the gas-phase reaction MoH2Cp2 + Si(NH2)4 → MoH(NHSi(NH2)3)Cp2 + H2 (second reactant: a molecular model of an amino group; surface modeled: silicon nitride) was studied in PBE0-D3(BJ)//ωB97X-D3(BJ) (remark: not checked against measurements), where its Δ‡H at 298 K (singlet PES, referenced to separated reactants) equals 273.2 kJ mol⁻¹.